- TaV2Te6 (No. 12): r²SCAN+rVV10 resistivity × MFP, worst axis 177 ×10⁻¹⁶ Ω m²
- ZrNbO4 (No. 14): r²SCAN atomic volume 12 Å3/atom
- Sc6MgZr (P4/mmm): r²SCAN average Bader charge of Sc 0.57 e, average Bader charge of Mg -0.82 e, average Bader charge of Zr -2.62 e
- Rb3InSb2 (Ibam): r²SCAN+rVV10 convex hull distance ΔE_hull 0.0 meV atom⁻¹, E_coh 2.35 eV atom⁻¹, density 4.01 g/cm3, formation energy with SOC -0.563 eV atom⁻¹